Calculated properties

Task: estimate the rev-vdW-DF2 result for HCO adsorbed on Ir(111) with an Cl precoverage of 7.8 nm⁻² (A = 1.03 nm²) (remark: the layer rearranges into a higher form than its reference, and a lower one may exist; the search may have missed a lower arrangement of the layer).
Answer: shortest adsorbate-to-substrate C–Ir bond distance 2.06 Å, C–H bond distance in the adsorbate 1.13 Å and C–O bond distance in the adsorbate 1.20 Å

Q: What does HISS give for O interstitial in amorphous InGaZnO4 (cooling rate 270 K/ps) (remark: a learned potential made the glass; not checked against measurements; it may sooner change its charge at some sites; a lower hop is often missed)?
A: The standard deviation over sites of the lowest single-hop barrier (charge -2, the spare oxide ion moves on) is 0.37 eV.

Q: What does HSE06 give for In replacing Si near the amorphous SiO2/amorphous InGaZnO4 interface (structural model 2) (interface 1, depth 0.3 Å into a-SiO2, 4 oxygen neighbors) (remark: one site in one model; this method missed its lab check; includes rebonding)?
A: The vertical charge transition level above the VBM of amorphous InGaZnO4 (charge 0 → -1) is 2.80 eV, the Franck-Condon relaxation energy in charge state -1 after the vertical transition from 0 is 2.02 eV and the total mass-weighted displacement, 0/-1 is 7.9 amu^½ Å.

Task: estimate the r2SCAN result for an O atom (bonded to 1 Ga and 2 Zn; to 1 Ga and 3 Zn without the defect; 1.72 Å from the defect) at interstitial H (charge -1; as a hydroxyl; nearest metals Ga at 2.5 Å, Zn at 2.6 Å, Zn at 2.7 Å, Zn at 2.8 Å and Ga at 2.8 Å) in amorphous gallium zinc oxide with an atomic Ga:Zn ratio of 1:2 (remark: not checked against measurements; a learned potential made the glass; metals trap two of the electrons, and in HSE06 such forms are almost never as stable as charge +1; without the cell's charged background, about 0.2 eV higher per unit of positive charge; with the core hole its sign may differ).
Answer: O 1s binding energy shift without final-state effects, relative to the O average in the defect-free film 0.03 eV and change in the atom's initial-state O 1s binding energy on introducing the defect -0.25 eV

Q: What does LAK with a full core hole on r²SCAN geometries give for an O atom (neighbours Ga at 1.81 Å (which has 4 O), Zn at 1.92 Å (5 O), Zn at 1.94 Å (4 O)) in amorphous In-Ga-Zn-O (In:Ga:Zn = 1:3:6) (defect-free quenched configuration #6, spectral broadening 1 eV, measured ZnO peak used as the energy calibration standard) (remark: not checked against measurements; a learned potential made the glass)?
A: The oxygen K-edge photoabsorption cross section at peak 1 of 3 is 1.07 Mb, the oxygen K-edge photoabsorption cross section at peak 2 of 3 is 1.01 Mb and the oxygen K-edge X-ray absorption cross section at peak 3 of 3 is 0.44 Mb.

Task: estimate the transition-state theory on RPBE with rev-vdW-DF2's prefactor result for an isolated Y adatom on clean β-Mo2N(001) (remark: the same calculation in r2SCAN+rVV10 missed its lab check on barriers).
Answer: rate constant k_hop(25 °C) per path, easiest direction 66 s⁻¹, rate constant k_hop(100 °C) per path, easiest direction 7800 s⁻¹, rate constant k_hop(250 °C) per path, easiest direction 1.8e+06 s⁻¹ and rate constant k_hop(400 °C) per path, easiest direction 3.7e+07 s⁻¹

Task: estimate the HSE06 result for defect complex of C_O and H near the interface of amorphous HfO2 on amorphous InGa3Zn2O8 (1.9 Å into the a-InGa3Zn2O8 from interface 1) (remark: one site in one model; the passivant doesn't stay bonded at the defect).
Answer: total spin magnetic moment (q = +7) 0.00 Bohr magnetons

Q: What does RPBE//r²SCAN+rVV10 give for a neutral Sb atom on Si's site in clean Si(001)-2x1 with its in-plane lattice constant changed by +3.0% (surface supercell of 2.51 nm²) (remark: r2SCAN+rVV10 missed its lab check; a bare dimer is flat rather than buckled in some state; a structure isn't fully relaxed; on this stretched face a flat dimer may be lower; the reference has a trapped carrier, so it depends on that one's depth)?
A: The E_seg, 9th → 1st (outermost) layer (negative if favorable) is -1.42 eV and the E_seg, 9th → 3rd layer, under a dimer row (negative if favorable) is -0.09 eV.

Q: What does r²SCAN+rVV10 give for the reaction Si-O + HBr → Si-Br + H-O of one molecule with one Si-O bond in Hf2Si2O5N2 in the amorphous state (selected typical bond: 1.67 Å, target Si coordination: 2 O and 2 N, leaving O coordination: 2 Si, bond angle at that O: 129°, reported for the reaction's final state) (remark: a learned potential made the glass; other bonds change too)?
A: The d(Si–O) between the attacked and leaving atoms is 3.14 Å, the r(Si_attacked–Br_molecule) is 2.28 Å, the internuclear distance r from the transferred H to the Br of the attacking molecule is 2.27 Å and the distance between the leaving-group oxygen and the transferring hydrogen is 0.98 Å.

Q: What does rev-vdW-DF2//r²SCAN+rVV10 give for the etch step (*Ge)2(*GeH)Ge• + CH3F(g) → (*Ge)2(*GeH)GeF + CH3(g) (the dangling bond taking F from CH3F) on Ge(100)-(2×1), with one H on each dimer atom (1.28 nm² cell) (remark: r2SCAN+rVV10 missed its lab check on barriers; semilocal DFT tends to lower or remove radicals' barriers)?
A: The reaction barrier measured from the adsorbed initial state is 0.91 eV, the transition-state energy relative to the separated reactants is 0.71 eV, the reverse activation barrier with respect to the adsorbed final state is 0.67 eV and the overall Ea (max. rise from any state to a later one, incl. desorption) is 0.91 eV.

Q: What does r2SCAN give for BeTe in F-43m (in tension along [100], other stresses relaxed)?
A: The minimum phonon frequency over q-points commensurate with a small supercell at a tensile strain of 25% (excluding acoustic modes at Γ, imaginary given as negative) is 1.74 THz and the minimum phonon frequency over q-points commensurate with a small supercell at a tensile strain of 27.5% (excluding acoustic modes at Γ, imaginary given as negative) is 0.75 THz.

Task: estimate the PBEsol on HSE06 geometries result for the H interstitial adjacent to a Ca dopant on a Ga site in β-gallium sesquioxide (charge +1, spin 1/2, on the Ga site with 6 O at a mean 2.00 Å, about C1 symmetry, nucleus: O with 3 Ga at 1.84 to 1.98 Å, 2.78 Å from the atom with the most spin).
Answer: a_iso(¹⁷O) -12.0 MHz, electron–nuclear dipolar coupling constant T for ¹⁷O (A∥ = A_iso + 2T) -19.2 MHz, electric quadrupole interaction constant eQV_zz/h of O-17 3.03 MHz and net unpaired spin inside the atomic Voronoi polyhedron 0.123 electrons

Task: estimate the PBEsol on r²SCAN geometries result for Cu diffusion via vacancies in dipalladium silicide in P-62m (substitutional on the Pd site, paired with a Pd vacancy, chemical potentials limited by the elemental phases or spontaneous vacancy formation, competing compounds neglected) (remark: the same calculation in r2SCAN missed its lab check; diffusion in real samples may be far faster).
Answer: activation energy of diffusion with equilibrium vacancies, Pd-rich 2.67 eV and activation energy of diffusion with equilibrium vacancies, Si-rich 1.52 eV

Q: What does r²SCAN on r²SCAN+rVV10 geometries give for a substrate-free ZrO2 film 6 cation layers thick, cut parallel to the (001) plane of the antipolar Pbca crystal (indexed on a 10.1 × 5.3 × 5.1 Å cell, clean surfaces, 1 Ti substituting for Zr per 53 Å² cell, dopants in the surface cation layer) (remark: not checked against measurements)?
A: The dopant formation energy with rutile TiO2 as source and monoclinic ZrO2 as sink is -0.425 eV per Ti and the change in vacuum-level offset upon doping (face nearer the dopants minus far face) is 0.20 eV.

Q: What does HSE06 give for a C atom (bonded to 3 C at 1.51 to 1.53 Å; 0.5 Å from the defect's centre; 6.4 Å into the 4H-SiC from the interface) at a Si vacancy (charge +2; 6.8 Å into the 4H-SiC from the interface) in a stack of SiO2 on 4H-SiC(11-20) (remark: one small model of the interface; atoms move off their sites)?
A: The IAO-derived net atomic charge q(C) in the ground state is 0.17 e.

Q: What does HSE06 on r²SCAN geometries give for an O atom (bonded to 4 Zn; to 1 In and 3 Zn without the defect; 2.65 Å from the defect) at an O vacancy holding one H (charge -1; as H on metal; the missing O was bonded to 4 Zn; nearest metals Zn at 1.7 Å, Zn at 1.8 Å, Zn at 2.3 Å, Zn at 3.2 Å and Zn at 3.4 Å) in amorphous In-Zn oxide (In:Zn = 1:2) (remark: such values missed their lab check; a learned potential made the glass; it may ionize in a larger cell; metals trap two of the electrons, and in HSE06 such forms are almost never as stable as charge +1; includes a lasting rearrangement of the glass)?
A: The NQCC C_Q for ¹⁷O is 2.73 MHz.

Task: estimate the PBEsol ΔSCF on r²SCAN+rVV10 geometries result for a Co atom (in C11H10Co2O5; bonded to 5 C and Co, and to Al of the surface) of the adsorbed product of the step CCTBA → CO* + C11H10Co2O5* (CCTBA dissociates at its Co-C bond) on bare alpha-Al2O3 (0001) (adsorbed at a surface density of 0.73 × 10¹⁴ per cm²) (remark: its lab check passed, but had no case like this; its calibration, in a metal, may not carry over; the product may have lower forms; less sure for a transition metal in a compound).
Answer: BE(Co 2p3/2) relative to E_vac of the surface prior to adsorption (single-line experimental calibration) 785.86 eV

Q: What does DD-PBE0 on HSE06 geometries give for a Pt dopant on a Zr site in monoclinic zirconium(IV) oxide in P2_1/c (charge +2, spin 1, about C1 symmetry, nucleus: Zr with 7 O at 2.05 to 2.28 Å, 3.72 Å from the atom with the most spin) (remark: not checked against measurements; a lower, rearranged state exists)?
A: The e²qQ/h (⁹¹Zr) is -19.1 MHz.

Task: estimate the r²SCAN+rVV10 on r²SCAN geometries result for a-SiO2 (1 OH : 6 Si) with a single Ir interstitial (q = +2, midgap Fermi level, mean over the most stable site in each supercell) (remark: not checked against measurements; the glass is a bond-switching model).
Answer: incorporation energy with respect to bulk Ir 6.93 eV and insertion energy relative to an isolated Ir atom -0.64 eV

Task: estimate the r²SCAN molecular dynamics result for a recoiling N atom in boron nitride (h-BN structure, bonded to 3 B, 192-atom cell, 0 K, r2SCAN+rVV10 lattice parameters, PKA direction [1 -0.27 -0.73 -0.74] in four-index notation, 64° off-bond, 0.7 Å impact parameter on the B atom 4.0 Å ahead).
Answer: maximum excursion d_max of the primary knock-on atom (PKA) following a recoil of 11.9 eV 1.53 Å, maximum excursion d_max of the primary knock-on atom (PKA) following a recoil of 14.3 eV 1.74 Å, maximum excursion d_max of the primary knock-on atom (PKA) following a recoil of 17.2 eV 2.00 Å, maximum excursion d_max of the primary knock-on atom (PKA) following a recoil of 20.6 eV 3.00 Å, maximum excursion d_max of the primary knock-on atom (PKA) following a recoil of 24.8 eV 3.17 Å and maximum excursion d_max of the primary knock-on atom (PKA) following a recoil of 27.1 eV 3.03 Å

Task: estimate the harmonic transition-state theory on r²SCAN+rVV10//rev-vdW-DF2 result for the reaction Ru(C6H6)(chd)* → Ru(cyclo[CH2CHCHCHCHCH])(C6H6)* + H* on Ru(10-11) (chd: 1,3-cyclohexadiene) (remark: the same calculation in rev-vdW-DF2 missed its lab check on barriers).
Answer: log10 of the forward rate constant in s⁻¹ at 200 °C 6.4, log10 of the forward rate constant in s⁻¹ at 300 °C 7.6, log10 of the forward rate constant in s⁻¹ at 400 °C 8.4 and log10 of the fraction of gas-phase collisions with the surface that lead to reaction at 300 °C 0.0

Task: estimate the harmonic transition-state theory on RPBE//rev-vdW-DF2 result for the reaction cyclo[CH(SiI3)CHCHCHCH]* → cyclo[CH(SiI2)CHCHCHCH]* + I* on Si-terminated Mo5Si3(110) (remark: an earlier saddle may be higher).
Answer: log10 of the forward rate constant in s⁻¹ at 200 °C 7.5, log10 of the forward rate constant in s⁻¹ at 300 °C 8.5, log10 of the forward rate constant in s⁻¹ at 400 °C 9.2, 300 °C reverse rate constant per site at unit coverages, log10(k/s⁻¹) -3.7 and log10 of the fraction of gas-phase collisions with the surface that lead to reaction at 300 °C -10.2

Task: estimate the r²SCAN+rVV10 result for a 5-atom Sn cluster on Rh(111) (lowest form found, unreacted with the surface) (remark: this method missed its lab check; the program warned about an electronic state; the slab's magnetism may be an artefact).
Answer: Eb/n relative to isolated adatoms (positive = attractive) 0.09 eV, E_(N−1) + E1 − EN (adsorbed clusters and isolated adatom) 0.10 eV, average binding energy per atom of the supported cluster, free-atom reference (positive = bound) 5.01 eV and splitting energy into 3-atom + 2-atom adsorbed clusters 0.11 eV

Q: What does rev-vdW-DF2 on r²SCAN+rVV10 geometries give for one triplet O2 molecule in Y2O3 in the amorphous state (lowest-energy interstitial site of one cell, centre 2.32 Å from the nearest pristine host atom, shortest nonbonded contact O···O 2.40 Å) (remark: not checked against measurements; a learned potential made the glass; bonds of the glass change; the search can miss sites where the gas takes an electron or reacts; the gas is partly an ion, which semilocal DFT favours; some of the gas's spin passes to the glass)?
A: The solution energy (relative to the free gas, negative if bound) is 0.49 eV.

Task: estimate the r²SCAN with semicore states result for an O atom (bonded to 3 In and 1 Zn at 2.16 to 2.32 Å) in amorphous indium zinc oxide with an atomic In:Zn ratio of 2:1 (non-defective cell, melt-quench realization 6) (remark: such values missed their lab check; a learned potential made the glass).
Answer: NQCC C_Q for ¹⁷O -2.86 MHz

Task: estimate the HSE06 result for Al on Ge's site next to Al on Ge's site in rutile GeO2 in P42/mnm (charge -1, spin 1/2, about Cs symmetry, nucleus: O with 1 Ge at 1.97 Å and 2 Al at 1.97 to 2.01 Å, with the most spin).
Answer: integrated p spin density inside the atomic PAW sphere 0.663 electrons

Q: What does G0W0@ωB97X-D3(BJ)//ωB97X-D3(BJ) give for gaseous Ga(AsH3) (name: (arsine)gallium) (remark: not checked against measurements)?
A: The binding energy of the occupied level numbered 7 from the HOMO, degenerate sets counted once is 13.7 eV, the binding energy of the occupied level numbered 8 from the HOMO, degenerate sets counted once is 21.1 eV and the binding energy of the occupied level numbered 9 from the HOMO, degenerate sets counted once is 25.5 eV.

Task: estimate the r²SCAN ΔSCF on HSE06 geometries result for an O atom (bonded to 1 H at 0.96 Å, 1 Zn at 2.07 Å and 2 Hf at 2.28 to 2.53 Å; bonded to the added H; 0.3 Å into the amorphous In3GaZn2O8 from the interface) at N on O's site with added H (charge +6; 1.2 Å into the amorphous In3GaZn2O8 from the interface) in a stack of HfO2 on In3GaZn2O8 (both amorphous) (remark: atoms' shifts narrowly missed their lab check; one small model of the interface; includes a wider rearrangement of the stack; atoms move off their sites).
Answer: ΔEB(O 1s) relative to the same atom in the defect-free system 2.46 eV

Q: What does PW6B95-D3(BJ)//ωB97X-D3(BJ) give for the gas-phase protolysis SiH2I2 + H2O2 → SiH2IOOH + HI?
A: The molar reaction enthalpy ΔrH at T = 298 K is -8.3 kJ mol⁻¹.

Q: What does r2SCAN give for an O atom (neighbours Zn at 1.81 Å (which has 3 O), Zn at 1.91 Å (4 O), Zn at 1.95 Å (4 O); 3.3 Å from the defect) at an O vacancy with one H 2.0 Å away (charge 0; as H on metal; the missing O was bonded to 4 Zn; the metals nearest to the vacant site are Zn at 1.9 Å, Zn at 1.9 Å, Zn at 2.3 Å, Zn at 2.4 Å and Zn at 3.4 Å) in amorphous indium zinc oxide with an atomic In:Zn ratio of 1:5 (remark: a learned potential made the glass; it may ionize in a larger cell; this form is never the stable one in HSE06)?
A: The s-orbital spin population in the atom's PAW sphere is 0.002 electrons and the p component of the local spin magnetization in the PAW sphere is 0.027 electrons.

Task: estimate the ωB97X-D3(BJ) result for gaseous Ti(CH2Ph)Cl3⁻ (doublet, anion of: (benzyl)trichlorotitanium).
Answer: central atom–ligand distance d(Ti–C) 2.120 Å, shortest centre–ligand Ti–Cl bond distance 2.287 Å, maximum centre-to-ligand Ti–Cl distance 2.302 Å, smallest angle subtended at titanium by its carbon and chlorine neighbours 102 degrees, largest ∠C–Ti–Cl 108 degrees and minimum Cl-Ti-Cl angle 107 degrees

Q: What does harmonic transition-state theory on r²SCAN+rVV10//rev-vdW-DF2 give for the reaction H2* + Cl* → HCl* + H* on Si-terminated MnP-type RhSi(011) (axes b < a < c) precovered with 8.8 Cl per nm² (1.58 nm² cell) (remark: the same calculation in rev-vdW-DF2 missed its lab check on clean surfaces' barriers)?
A: The log10 k_fwd (s⁻¹ per site, unit coverages) at 200 °C is 6.4, the log10 k_fwd (s⁻¹ per site, unit coverages) at 300 °C is 7.5, the log10 k_fwd (s⁻¹ per site, unit coverages) at 400 °C is 8.3 and the 300 °C reverse rate constant per site at unit coverages, log10(k/s⁻¹) is 6.9.